Cu₅IrMg₆ (Cmmm, orthorhombic) was studied in r2SCAN, where its energy width ΔE of the hyperbolic window equals 0.00 eV and its mean ε2 over 800–2500 nm (interband only, no Drude term) equals 42.
SnGa₄In (P6/mmm, hexagonal) was studied in r2SCAN, where its energy width ΔE of the hyperbolic window equals 0.00 eV and its mean ε2 over 800–2500 nm (interband only, no Drude term) equals 56.
Within r2SCAN, Co₂LaGe (P6₃/mmc, hexagonal) is found to have an energy width ΔE of the hyperbolic window of 0.00 eV and a mean ε2 over 800–2500 nm (interband only, no Drude term) of 26.
BiCu₂Y₅ (I4/mcm, tetragonal) was studied in r2SCAN, where its energy width ΔE of the hyperbolic window equals 0.00 eV and its mean ε2 over 800–2500 nm (interband only, no Drude term) equals 36.
Al₃Zn₅La₂ (P4̄m2, tetragonal) was studied in r2SCAN, where its energy width ΔE of the hyperbolic window equals 0.00 eV and its mean ε2 over 800–2500 nm (interband only, no Drude term) equals 31.
Within r²SCAN+rVV10, Bi₂Rh₂Ba (Fddd, orthorhombic) is found to have an energy width ΔE of the hyperbolic window of 0.00 eV and a mean ε2 over 800–2500 nm (interband only, no Drude term) of 26.
Within r2SCAN, Au₃Y₄Si (Pmm2, orthorhombic) is found to have an energy width ΔE of the hyperbolic window of 0.00 eV and a mean ε2 over 800–2500 nm (interband only, no Drude term) of 32.
Within r2SCAN, Zn₂Ni₂Y (I4/mmm, tetragonal) is found to have an energy width ΔE of the hyperbolic window of 0.00 eV and a mean ε2 over 800–2500 nm (interband only, no Drude term) of 47.
PdY₂Te (R3m, rhombohedral) was studied in r²SCAN+rVV10, where its energy width ΔE of the hyperbolic window equals 0.00 eV and its mean ε2 over 800–2500 nm (interband only, no Drude term) equals 26.
In₃Au₂Ba₂ (C2/m, monoclinic) was studied in r2SCAN, where its energy width ΔE of the hyperbolic window equals 0.00 eV and its mean ε2 over 800–2500 nm (interband only, no Drude term) equals 40.
Ga₂PdCa₈ (C2/m, monoclinic) was studied in r2SCAN, where its energy width ΔE of the hyperbolic window equals 0.00 eV and its mean ε2 over 800–2500 nm (interband only, no Drude term) equals 32.
Within r2SCAN, Al₃AuMg₂ (P6₃/mmc, hexagonal) is found to have an energy width ΔE of the hyperbolic window of 0.00 eV and a mean ε2 over 800–2500 nm (interband only, no Drude term) of 62.
Within r2SCAN, AuYLa (P4/nmm, tetragonal) is found to have an energy width ΔE of the hyperbolic window of 0.00 eV and a mean ε2 over 800–2500 nm (interband only, no Drude term) of 20.
Within r2SCAN, Ag₅Sb₄ (I4/mmm, tetragonal) is found to have an energy width ΔE of the hyperbolic window of 0.00 eV and a mean ε2 over 800–2500 nm (interband only, no Drude term) of 46.
AuAg₂MgY₄ (R3̄m, rhombohedral) was studied in r2SCAN, where its energy width ΔE of the hyperbolic window equals 0.00 eV and its mean ε2 over 800–2500 nm (interband only, no Drude term) equals 31.
Within r2SCAN, Al₂Cu₄Mg₃ (C2/m, monoclinic) is found to have an energy width ΔE of the hyperbolic window of 0.00 eV and a mean ε2 over 800–2500 nm (interband only, no Drude term) of 56.